PBEsol+U+SOC predicts that cubic ErNiAs [F4̄3m] has a largest spin moment on one atom of 2.848 μB and a largest orbital moment on one atom, in size of 3.412 μB.
rVV10+SOC predicts that monoclinic SeO₄ [C2/c] (remark: not the ground state) has a largest spin moment on one atom of 0.457 μB and a largest orbital moment on one atom, in size of 0.001 μB.
HSE06 predicts that cubic SrCu₃Ge₄O₁₂ [Im3̄] has a largest spin moment on one atom of 0.733 μB.
HSE06 predicts that monoclinic Cr₂TiTe₂Se₂ [Cm] (uniaxially strained by -1.5% along [100]) has a largest spin moment on one atom of 3.511 μB.